Calculated properties

PW6B95-D3(BJ)//ωB97X-D3(BJ) predicts that the reactant complex of the gas-phase reaction Al(CH3CH(CH3)O)(CH3)2 + SiCl(OSiH3)3 → Al(CH3CH(CH3)O)(CH3)Cl + Si(CH3)(OSiH3)3 (singlet; second reactant: a molecular model of a chloride; surface modeled: silica) (remark: not checked against measurements) has a ΔH(298 K) relative to separated reactants of -100.9 kJ/mol. PW6B95-D3(BJ)//ωB97X-D3(BJ) predicts that an intermediate of the gas-phase reaction Mo(N(CH3)2)4 + cyclo[NHSiH2NHSiH2] → Mo(NHSiH2NHSiH2N(CH3)2)(N(CH3)2)3 (singlet, with both the old and the new bonds; second reactant: a molecular model of a silazane ring of two Si; surface modeled: silicon nitride) (remark: not checked against measurements; a structure keeps a stray imaginary mode) has a ΔH(298 K) relative to separated reactants of -45.7 kJ/mol.